HSE06 + transition-state theory with r2SCAN prefactors predicts that a-Ga2O3 with interstitial H (remark: a learned potential made the glass; the activation energy is too high, to judge by measurements) has a standard deviation over samples of the activation energy of the defect's diffusivity (charge +1, 100 to 400 °C) of 0.22 eV.